Simulation summary

When TiMnRuGa [F-43m] is calculated with r2SCAN with spin–orbit coupling, the orbital moment μ_L of Mn with magnetisation parallel to [1 −1 1] is 0.023 Bohr magnetons, the orbital moment μ_L of Ru with magnetisation parallel to [1 −1 1] is 0.006 Bohr magnetons, the orbital moment μ_L of Ti with magnetisation parallel to [110] is -0.008 Bohr magnetons and the orbital moment μ_L of Mn with magnetisation parallel to [110] is 0.022 Bohr magnetons.
When MnCo3Zn [Cmcm] is calculated with r2SCAN with spin–orbit coupling, the μ_orb of Mn (spins ∥ a) is 0.016 Bohr magnetons and the orbital moment of Mn for c-axis magnetisation is 0.016 Bohr magnetons.
When La3Co4Sn4 [I-43m] is calculated with r2SCAN with spin–orbit coupling, the Sn orbital moment for magnetization along the b axis is -0.002 Bohr magnetons and the μ_orb of Sn (spins ∥ a) is -0.002 Bohr magnetons.
When CrV2Te4 [C2/m] is calculated with r2SCAN with spin–orbit coupling, the chromium orbital moment m_orb for the [−0.24 0 1] spin direction is 0.032 Bohr magnetons, the vanadium orbital moment m_orb for the [−0.24 0 1] spin direction is -0.013 Bohr magnetons and the Cr orbital moment for magnetization along the b axis is 0.023 Bohr magnetons.
We ran r2SCAN with spin–orbit coupling on GdPtSbO6 [P312] and found that its orbital moment of Gd for c-axis magnetisation is 0.016 Bohr magnetons and its orbital moment μ_L of Gd with magnetisation parallel to [1 −1 0] is 0.018 Bohr magnetons.
When La2CoPt3As4 [P-4m2] is calculated with r2SCAN with spin–orbit coupling, the orbital moment of La for c-axis magnetisation is -0.006 Bohr magnetons, the μ_orb of La (spins ∥ a) is -0.006 Bohr magnetons and the μ_orb of Co (spins ∥ a) is 0.045 Bohr magnetons.
When LaCr4Al8 [I4/mmm] is calculated with r2SCAN with spin–orbit coupling, the orbital moment of Cr for c-axis magnetisation is -0.007 Bohr magnetons and the μ_orb of Cr (spins ∥ a) is -0.010 Bohr magnetons.
We ran r2SCAN with spin–orbit coupling on MgReF6 [R-3] and found that its orbital moment of Re for c-axis magnetisation is -0.201 Bohr magnetons, its orbital moment of F for c-axis magnetisation is 0.007 Bohr magnetons, its μ_orb of Re (spins ∥ a) is -0.203 Bohr magnetons and its μ_orb of F (spins ∥ a) is 0.007 Bohr magnetons.